transition-state theory on RPBE//r2SCAN+rVV10 predicts that the reaction SiH3Cl(g) → SiH3* + Cl* (dissociative adsorption; SiH3 goes to the Ge rest atom and Cl to the Ge adatom) at an adatom and the nearest rest atom (bare Ge and bare Ge) on clean (111) surface of germanium in its 2×2 adatom reconstruction (cell cross-section 1.66 nm² parallel to the surface) (remark: r2SCAN+rVV10 missed its lab check on barriers) has a log10 of the gas-surface reaction rate in s⁻¹ per free site at a reactant gas pressure of 1 Torr and 300 °C of -4.7, a log10 of the gas-surface reaction rate in s⁻¹ per free site at a reactant gas pressure of 1 Torr and 400 °C of -3.8 and a log10 of the gas-surface reaction rate in s⁻¹ per free site at a reactant gas pressure of 1 Torr and 500 °C of -3.0.
transition-state theory on RPBE//r2SCAN+rVV10 gives the reaction La-O-H* + GaMe3 → La-O-GaMe2* + CH4 (next cycle's ligand exchange; following O-H* + LaCp3 → O-La(C5H5)2* + CpH and then O-La(C5H5)2* + H2O → O-La(C5H5)(OH)* + CpH and then O-La(C5H5)(OH)* + H2O → O-La(OH)2* + CpH; the grafted La is bonded to two O and two OH of the surface) on α-cristobalite SiO2(101) with a single-silanol density of 4.9 nm⁻² (calculated in a cell of 1.63 square nanometers) (remark: r2SCAN+rVV10 missed its lab check on barriers; the starting surface has a lower form) a log10 of the pseudo-first-order rate constant (s⁻¹) for reaction of a free site with the gas at 1 Torr and 200 °C of -8.3, a log10 of the pseudo-first-order rate constant (s⁻¹) for reaction of a free site with the gas at 1 Torr and 300 °C of -6.8, a log10 of the pseudo-first-order rate constant (s⁻¹) for reaction of a free site with the gas at 1 Torr and 400 °C of -5.7, a log10 k for the surface reaction of the adsorbed reactant (k in s⁻¹, 100 °C) of -0.2, a log10 k for the surface reaction of the adsorbed reactant (k in s⁻¹, 200 °C) of 2.5 and a log10 k for the surface reaction of the adsorbed reactant (k in s⁻¹, 300 °C) of 4.3.
transition-state theory on HSE06-D3(BJ)//r2SCAN+rVV10 with a ωB97M-V cluster correction predicts that the reaction N-SiH2(NEt2)* + N2H4 → N-SiH2(NHNH2)* + HNEt2 (co-reactant's ligand exchange; following N-H* + SiH2(NEt2)2 → N-SiH2(NEt2)* + HNEt2; the grafted Si is bonded to one NH of the surface) on β-Si3N4(0001) surface with 6.0 NH2/nm² and 6.0 NH/nm² (calculated in a cell of 1.50 square nanometers) (remark: r2SCAN+rVV10 missed its lab check on barriers) has a log10 of the pseudo-first-order rate constant (s⁻¹) for reaction of a free site with the gas at 1 Torr and 100 °C of -13.6, a log10 of the pseudo-first-order rate constant (s⁻¹) for reaction of a free site with the gas at 1 Torr and 200 °C of -10.3, a log10 of the pseudo-first-order rate constant (s⁻¹) for reaction of a free site with the gas at 1 Torr and 300 °C of -8.2, a log10 of the pseudo-first-order rate constant (s⁻¹) for reaction of a free site with the gas at 1 Torr and 400 °C of -6.7, a log10 k for the surface reaction of the adsorbed reactant (k in s⁻¹, 100 °C) of -8.0 and a log10 k for the surface reaction of the adsorbed reactant (k in s⁻¹, 200 °C) of -3.7.